Simulation summary

Compound  Symmetry  Theory  Imaginary part of the interband dielectric function at 0.5 eV  Imaginary part of the interband dielectric function at 0.75 eV  Imaginary part of the interband dielectric function at 1 eV  Imaginary part of the interband dielectric function at 1.25 eV  Imaginary part of the interband dielectric function at 1.5 eV  Imaginary part of the interband dielectric function at 2 eV
orthorhombic WPd$_2$ intermetallic  Immm, orthorhombic  r2SCAN  33  26  32  42  36  28